With ωB97M-V/SMD//B3LYP-D4, we obtain for aqueous Si-N acid hydrolysis of Si(NH$_{2}$)$_{2}$(OH)-N(SiH$_{3}$)$_{2}$ (SiN cluster model) with H$_{3}$O⁺ (3 additional explicit H₂O, etchant at 1 mol L⁻¹, associative reaction path) (remark: this method missed its lab check; probably overstates the barrier, as another protonated group would leave first; ωB97M-V's Si-N barriers are far below those from measured etch rates) a gas-phase electronic part of the Gibbs energy barrier at 25 °C of 100.1 kJ/mol, a continuum solvation part of the Gibbs energy barrier at 25 °C of -28.5 kJ/mol, a zero-point part of the Gibbs energy barrier at 25 °C of -7.9 kJ/mol, a thermal enthalpy part of the Gibbs energy barrier at 25 °C of -7.7 kJ/mol and an entropic (-TΔS) part of the Gibbs energy barrier at 25 °C of 17.5 kJ/mol. With ωB97M-V/SMD//B3LYP-D4, we obtain for the Si-O bond-breaking step in wet etching of low-k OSG (modeled by the Si(CH$_{3}$)(OH)$_{2}$-OSiH$_{3}$ cluster) by aqueous F⁻ (3 additional explicit H₂O, etchant at 1 mol L⁻¹, associative reaction path) (remark: this method missed its lab check) a gas-phase electronic part of the Gibbs energy barrier at 25 °C of -93.1 kJ/mol, a continuum solvation part of the Gibbs energy barrier at 25 °C of 77.7 kJ/mol, a zero-point part of the Gibbs energy barrier at 25 °C of 17.0 kJ/mol, a thermal enthalpy part of the Gibbs energy barrier at 25 °C of -6.4 kJ/mol and an entropic (-TΔS) part of the Gibbs energy barrier at 25 °C of 68.9 kJ/mol. With ωB97M-V/SMD//B3LYP-D4, we obtain for the aqueous cleavage of the Si-Si bond of Si(SiH3)2(OH)-SiH3 (a cluster model of silicon) by NH3 (3 further explicit waters, etchant at 1 mol/L, direct path with no adduct) (remark: this method missed its lab check) a gas-phase electronic part of the Gibbs energy barrier at 25 °C of 104.6 kJ/mol, a continuum solvation part of the Gibbs energy barrier at 25 °C of -58.6 kJ/mol, a zero-point part of the Gibbs energy barrier at 25 °C of 11.2 kJ/mol, a thermal enthalpy part of the Gibbs energy barrier at 25 °C of -5.1 kJ/mol and an entropic (-TΔS) part of the Gibbs energy barrier at 25 °C of 65.5 kJ/mol. With ωB97M-V/SMD//B3LYP-D4, we obtain for Si–Si bond cleavage in the silicon cluster model SiH$_{3}$-SiH$_{3}$ by HF$_{2}$⁻ in aqueous solution (3 additional explicit H₂O, etchant at 1 mol L⁻¹, associative reaction path) (remark: this method missed its lab check) a gas-phase electronic part of the Gibbs energy barrier at 25 °C of 16.1 kJ/mol, a continuum solvation part of the Gibbs energy barrier at 25 °C of 26.2 kJ/mol, a zero-point part of the Gibbs energy barrier at 25 °C of 4.2 kJ/mol, a thermal enthalpy part of the Gibbs energy barrier at 25 °C of 2.9 kJ/mol and an entropic (-TΔS) part of the Gibbs energy barrier at 25 °C of 39.6 kJ/mol. Calculations on the aqueous oxidation of the Si-Si bond of Si(OH)-Si across the dimer of a nine-atom cage cut from Si(100) and capped with H (a cluster model of silicon) by HO2⁻ (3 further explicit waters, etchant at 1 mol/L, multistep oxidation) with ωB97M-V/SMD//B3LYP-D4 (remark: this method missed its lab check) yield a gas-phase electronic part of the Gibbs energy barrier at 25 °C of 5.7 kJ/mol, a continuum solvation part of the Gibbs energy barrier at 25 °C of 18.6 kJ/mol, a zero-point part of the Gibbs energy barrier at 25 °C of 1.9 kJ/mol, a thermal enthalpy part of the Gibbs energy barrier at 25 °C of -3.3 kJ/mol and an entropic (-TΔS) part of the Gibbs energy barrier at 25 °C of 11.0 kJ/mol. With ωB97M-V/SMD//B3LYP-D4, we obtain for the aqueous cleavage of the Al-N bond of [Al(OH)3-NH2]⁻ (a cluster model of AlN in an alkali) by water (hydrolytic cleavage in neat water with 3 additional explicit waters) (remark: this method missed its lab check; the metal has fewer neighbors than in many solids, so may react far more easily than its film; the metal may hold too few waters; ωB97M-V's barriers on metals are below measured ones) a gas-phase electronic part of the Gibbs energy barrier at 25 °C of 43.0 kJ/mol, a continuum solvation part of the Gibbs energy barrier at 25 °C of -26.2 kJ/mol, a zero-point part of the Gibbs energy barrier at 25 °C of -7.4 kJ/mol, a thermal enthalpy part of the Gibbs energy barrier at 25 °C of 2.0 kJ/mol and an entropic (-TΔS) part of the Gibbs energy barrier at 25 °C of -5.5 kJ/mol. With ωB97M-V/SMD//B3LYP-D4, we obtain for the aqueous cleavage of the Si-C bond of SiF3-CH3 (a cluster model of a low-k organosilicate) by HF (6 further explicit waters, etchant at 1 mol/L, associative path) (remark: this method missed its lab check) a gas-phase electronic part of the Gibbs energy barrier at 25 °C of 177.2 kJ/mol, a continuum solvation part of the Gibbs energy barrier at 25 °C of -102.4 kJ/mol, a zero-point part of the Gibbs energy barrier at 25 °C of 6.7 kJ/mol, a thermal enthalpy part of the Gibbs energy barrier at 25 °C of -2.8 kJ/mol and an entropic (-TΔS) part of the Gibbs energy barrier at 25 °C of 61.4 kJ/mol. With ωB97M-V/SMD//B3LYP-D4, we obtain for peracetic acid (PAA) oxidation of the Si–Si bond of the Si model cluster Si(SiH$_{3}$)$_{3}$–SiH$_{3}$ in aqueous solution (extra explicit H2O: 3, etchant: 1 mol/L, mechanism: one-step oxidation) (remark: this method missed its lab check) a gas-phase electronic part of the Gibbs energy barrier at 25 °C of 93.2 kJ/mol, a continuum solvation part of the Gibbs energy barrier at 25 °C of -41.6 kJ/mol, a zero-point part of the Gibbs energy barrier at 25 °C of 1.9 kJ/mol, a thermal enthalpy part of the Gibbs energy barrier at 25 °C of 0.0 kJ/mol and an entropic (-TΔS) part of the Gibbs energy barrier at 25 °C of 54.5 kJ/mol. Calculations on the Si-C bond-breaking step in wet etching of low-k OSG (modeled by the Si(OSiH$_{3}$)$_{3}$-CH$_{3}$ cluster) by aqueous F⁻ (3 additional explicit H₂O, etchant at 1 mol L⁻¹, associative reaction path) with ωB97M-V/SMD//B3LYP-D4 (remark: this method missed its lab check; B3LYP-D4 and ωB97M-V disagree, so the saddle may be misplaced) yield a gas-phase electronic part of the Gibbs energy barrier at 25 °C of 40.9 kJ/mol, a continuum solvation part of the Gibbs energy barrier at 25 °C of 66.5 kJ/mol, a zero-point part of the Gibbs energy barrier at 25 °C of 7.9 kJ/mol, a thermal enthalpy part of the Gibbs energy barrier at 25 °C of -9.5 kJ/mol and an entropic (-TΔS) part of the Gibbs energy barrier at 25 °C of 82.4 kJ/mol. With ωB97M-V/SMD//B3LYP-D4, we obtain for the aqueous oxidation of the Si-H bond of SiH-H on an edge of a ten-atom cage cut from silicon and capped with H, as on a (100) face (a cluster model of silicon) by HO2⁻ (1 M etchant, +3 explicit H2O, multi-step oxidation) (remark: this method missed its lab check; probably too high, as this functional overestimates saddles with a long O-O bond) a gas-phase electronic part of the Gibbs energy barrier at 25 °C of -64.3 kJ/mol, a continuum solvation part of the Gibbs energy barrier at 25 °C of 88.4 kJ/mol, a zero-point part of the Gibbs energy barrier at 25 °C of 1.0 kJ/mol, a thermal enthalpy part of the Gibbs energy barrier at 25 °C of 2.0 kJ/mol and an entropic (-TΔS) part of the Gibbs energy barrier at 25 °C of 50.0 kJ/mol. With ωB97M-V/SMD//B3LYP-D4, we obtain for H$_{3}$PO$_{4}$-assisted hydrolysis of the Si–N bond in the silicon nitride cluster model SiF$_{3}$-N(SiH$_{3}$)$_{2}$ in aqueous solution (3 additional explicit H₂O, etchant at 1 mol L⁻¹, associative reaction path) (remark: this method missed its lab check; a lower path may exist; ωB97M-V's Si-N barriers are far below those from measured etch rates) a gas-phase electronic part of the Gibbs energy barrier at 25 °C of -42.8 kJ/mol, a continuum solvation part of the Gibbs energy barrier at 25 °C of 13.6 kJ/mol, a zero-point part of the Gibbs energy barrier at 25 °C of 3.9 kJ/mol, a thermal enthalpy part of the Gibbs energy barrier at 25 °C of -5.6 kJ/mol and an entropic (-TΔS) part of the Gibbs energy barrier at 25 °C of 70.9 kJ/mol. Calculations on aqueous Si–C hydrolysis by H2O in SiC or SiCO modeled as a Si(CH$_{2}$SiH$_{3}$)$_{2}$(OH)-CH$_{2}$SiH$_{3}$ cluster (model with 3 extra explicit waters, reacting directly in pure water without forming an adduct) with ωB97M-V/SMD//B3LYP-D4 (remark: this method missed its lab check) yield a gas-phase electronic part of the Gibbs energy barrier at 25 °C of 179.1 kJ/mol, a continuum solvation part of the Gibbs energy barrier at 25 °C of -33.8 kJ/mol, a zero-point part of the Gibbs energy barrier at 25 °C of -5.0 kJ/mol, a thermal enthalpy part of the Gibbs energy barrier at 25 °C of 0.3 kJ/mol and an entropic (-TΔS) part of the Gibbs energy barrier at 25 °C of 42.6 kJ/mol. Calculations on the aqueous cleavage of the Si-F bond of Si(OSiH3)3-F (a cluster model of fluorinated SiO2) by water (helped by NH4⁺) (3 additional explicit H₂O, etchant at 1 mol L⁻¹, associative reaction path) with ωB97M-V/SMD//B3LYP-D4 (remark: this method missed its lab check) yield a gas-phase electronic part of the Gibbs energy barrier at 25 °C of 8.3 kJ/mol, a continuum solvation part of the Gibbs energy barrier at 25 °C of -2.1 kJ/mol, a zero-point part of the Gibbs energy barrier at 25 °C of 11.1 kJ/mol, a thermal enthalpy part of the Gibbs energy barrier at 25 °C of -5.4 kJ/mol and an entropic (-TΔS) part of the Gibbs energy barrier at 25 °C of 68.9 kJ/mol. Calculations on the aqueous SiH$_{2}$(GeH$_{3}$)-GeH$_{3}$ + HF reaction (Si–Ge cleavage, SiGe cluster model) (3 additional explicit H₂O, etchant at 1 mol L⁻¹, associative reaction path) with ωB97M-V/SMD//B3LYP-D4 (remark: this method missed its lab check; ωB97M-V's barriers for Ge and SiGe are far above those from measured etch rates) yield a gas-phase electronic part of the Gibbs energy barrier at 25 °C of 126.8 kJ/mol, a continuum solvation part of the Gibbs energy barrier at 25 °C of -80.9 kJ/mol, a zero-point part of the Gibbs energy barrier at 25 °C of 1.4 kJ/mol, a thermal enthalpy part of the Gibbs energy barrier at 25 °C of 3.7 kJ/mol and an entropic (-TΔS) part of the Gibbs energy barrier at 25 °C of 40.2 kJ/mol. Calculations on the aqueous oxidation of the Ge-H bond of GeH(GeH3)2-H (a cluster model of germanium) by H2O2 with NH3 (1 mol dm⁻³ preassociated etchant, 3 further water molecules treated explicitly, oxidation in one elementary step) with ωB97M-V/SMD//B3LYP-D4 (remark: this method missed its lab check; B3LYP-D4 and ωB97M-V disagree, so the saddle may be misplaced; probably too high, as this functional overestimates saddles with a long O-O bond; ωB97M-V's barriers for Ge and SiGe are far above those from measured etch rates) yield a gas-phase electronic part of the Gibbs energy barrier at 25 °C of 136.5 kJ/mol, a continuum solvation part of the Gibbs energy barrier at 25 °C of -35.0 kJ/mol, a zero-point part of the Gibbs energy barrier at 25 °C of -2.2 kJ/mol, a thermal enthalpy part of the Gibbs energy barrier at 25 °C of 0.6 kJ/mol and an entropic (-TΔS) part of the Gibbs energy barrier at 25 °C of 54.8 kJ/mol. Calculations on Si–O bond cleavage in Si(OSiH$_{3}$)$_{2}$(OH)-OSiH$_{3}$ (SiO$_{2}$ cluster model) by HF with acetic acid in aqueous solution (1 M pre-complexed etchant, +3 explicit H2O, associative route) with ωB97M-V/SMD//B3LYP-D4 (remark: this method missed its lab check) yield a gas-phase electronic part of the Gibbs energy barrier at 25 °C of -25.5 kJ/mol, a continuum solvation part of the Gibbs energy barrier at 25 °C of -2.5 kJ/mol, a zero-point part of the Gibbs energy barrier at 25 °C of 12.9 kJ/mol, a thermal enthalpy part of the Gibbs energy barrier at 25 °C of -4.8 kJ/mol and an entropic (-TΔS) part of the Gibbs energy barrier at 25 °C of 69.9 kJ/mol. Calculations on Si-Si scission by HF(aq) (Si model cluster: SiH$_{2}$F-SiH$_{3}$) (3 additional explicit H₂O, etchant at 1 mol L⁻¹, associative reaction path) with ωB97M-V/SMD//B3LYP-D4 (remark: this method missed its lab check) yield a gas-phase electronic part of the Gibbs energy barrier at 25 °C of 93.8 kJ/mol, a continuum solvation part of the Gibbs energy barrier at 25 °C of -56.2 kJ/mol, a zero-point part of the Gibbs energy barrier at 25 °C of 2.3 kJ/mol, a thermal enthalpy part of the Gibbs energy barrier at 25 °C of 2.3 kJ/mol and an entropic (-TΔS) part of the Gibbs energy barrier at 25 °C of 41.5 kJ/mol. Calculations on Si–N bond cleavage in SiF$_{3}$-NHSiH$_{3}$ (a silicon nitride cluster model) by HF$_{2}$⁻ with NH$_{4}$⁺ in aqueous solution (1 M pre-complexed etchant, +3 explicit H2O, associative route) with ωB97M-V/SMD//B3LYP-D4 (remark: this method missed its lab check; rough, as its top isn't a saddle; ωB97M-V's Si-N barriers are far below those from measured etch rates) yield a gas-phase electronic part of the Gibbs energy barrier at 25 °C of 5.3 kJ/mol, a continuum solvation part of the Gibbs energy barrier at 25 °C of 50.8 kJ/mol, a zero-point part of the Gibbs energy barrier at 25 °C of -13.7 kJ/mol, a thermal enthalpy part of the Gibbs energy barrier at 25 °C of 4.9 kJ/mol and an entropic (-TΔS) part of the Gibbs energy barrier at 25 °C of -13.2 kJ/mol. Calculations on Si–O bond cleavage in Si(OH)$_{3}$-OSi(OH)$_{3}$ (a cluster model of SiO$_{2}$) by F⁻ in aqueous solution (3 additional explicit H₂O, etchant at 1 mol L⁻¹, associative reaction path) with ωB97M-V/SMD//B3LYP-D4 (remark: this method missed its lab check) yield a gas-phase electronic part of the Gibbs energy barrier at 25 °C of 30.2 kJ/mol, a continuum solvation part of the Gibbs energy barrier at 25 °C of 16.9 kJ/mol, a zero-point part of the Gibbs energy barrier at 25 °C of 4.1 kJ/mol, a thermal enthalpy part of the Gibbs energy barrier at 25 °C of -2.5 kJ/mol and an entropic (-TΔS) part of the Gibbs energy barrier at 25 °C of 5.5 kJ/mol. Calculations on the aqueous-phase reaction of HF$_{2}$⁻ with the hydrogen-terminated Si10 cage that cleaves the SiH$_{2}$-Si bond at an edge site representing the (100) surface (3 additional explicit H₂O, etchant at 1 mol L⁻¹, associative reaction path) with ωB97M-V/SMD//B3LYP-D4 (remark: this method missed its lab check; rough, as its top isn't a saddle; B3LYP-D4 and ωB97M-V disagree, so the saddle may be misplaced) yield a gas-phase electronic part of the Gibbs energy barrier at 25 °C of -45.4 kJ/mol, a continuum solvation part of the Gibbs energy barrier at 25 °C of 84.0 kJ/mol, a zero-point part of the Gibbs energy barrier at 25 °C of 4.4 kJ/mol, a thermal enthalpy part of the Gibbs energy barrier at 25 °C of 3.6 kJ/mol and an entropic (-TΔS) part of the Gibbs energy barrier at 25 °C of 45.6 kJ/mol. With ωB97M-V/SMD//B3LYP-D4, we obtain for the aqueous SiF$_{3}$-CH(SiH$_{3}$)$_{2}$ + F⁻ reaction (Si-C cleavage, SiC or SiCO cluster model) (3 additional explicit H₂O, etchant at 1 mol L⁻¹, associative reaction path) (remark: this method missed its lab check) a gas-phase electronic part of the Gibbs energy barrier at 25 °C of 114.1 kJ/mol, a continuum solvation part of the Gibbs energy barrier at 25 °C of 4.8 kJ/mol, a zero-point part of the Gibbs energy barrier at 25 °C of -8.2 kJ/mol, a thermal enthalpy part of the Gibbs energy barrier at 25 °C of -5.2 kJ/mol and an entropic (-TΔS) part of the Gibbs energy barrier at 25 °C of 12.2 kJ/mol. Calculations on bond-breaking attack by aqueous F⁻, with NH$_{4}$⁺ present, on the Si–O bond of the low-k SiOCH model cluster Si(CH$_{3}$)$_{3}$–OSiH$_{3}$ (1 M pre-complexed etchant, +3 explicit H2O, associative route) with ωB97M-V/SMD//B3LYP-D4 (remark: this method missed its lab check) yield a gas-phase electronic part of the Gibbs energy barrier at 25 °C of -7.8 kJ/mol, a continuum solvation part of the Gibbs energy barrier at 25 °C of 24.8 kJ/mol, a zero-point part of the Gibbs energy barrier at 25 °C of 8.6 kJ/mol, a thermal enthalpy part of the Gibbs energy barrier at 25 °C of -0.8 kJ/mol and an entropic (-TΔS) part of the Gibbs energy barrier at 25 °C of 56.1 kJ/mol. With ωB97M-V/SMD//B3LYP-D4, we obtain for the hydrolytic splitting of the SiF$_{3}$-OB(OH)$_{2}$ cluster (borosilicate glass model) at its Si-O linkage by H$_{3}$O⁺ in acidic aqueous solution (3 additional explicit H₂O, etchant at 1 mol L⁻¹, associative reaction path) (remark: this method missed its lab check; a lower path may exist; probably too high, as the hydronium must stay beside the bond) a gas-phase electronic part of the Gibbs energy barrier at 25 °C of 73.6 kJ/mol, a continuum solvation part of the Gibbs energy barrier at 25 °C of -77.4 kJ/mol, a zero-point part of the Gibbs energy barrier at 25 °C of 12.1 kJ/mol, a thermal enthalpy part of the Gibbs energy barrier at 25 °C of -3.2 kJ/mol and an entropic (-TΔS) part of the Gibbs energy barrier at 25 °C of 60.2 kJ/mol. Calculations on the aqueous cleavage of the Ge-Ge bond of Ge(GeH3)F2-GeH3 (a cluster model of germanium) by F⁻ (3 further explicit waters, etchant at 1 mol/L, associative path) with ωB97M-V/SMD//B3LYP-D4 (remark: this method missed its lab check; B3LYP-D4 and ωB97M-V disagree, so the saddle may be misplaced; ωB97M-V's barriers for Ge and SiGe are far above those from measured etch rates) yield a gas-phase electronic part of the Gibbs energy barrier at 25 °C of 26.0 kJ/mol, a continuum solvation part of the Gibbs energy barrier at 25 °C of 29.6 kJ/mol, a zero-point part of the Gibbs energy barrier at 25 °C of 7.8 kJ/mol, a thermal enthalpy part of the Gibbs energy barrier at 25 °C of -2.6 kJ/mol and an entropic (-TΔS) part of the Gibbs energy barrier at 25 °C of 63.8 kJ/mol.